Computed values

W(100) without adsorbates, one impact of a neutral 25 eV He atom, incident along the normal, on a line that passes 1.87 Å from W at the top and 0.60 Å from W 1.5 Å below the top, slab at 0 K by r2SCAN molecular dynamics (remark: not checked against measurements; one trajectory, not a mean) -> number of substrate bonds left broken 0.00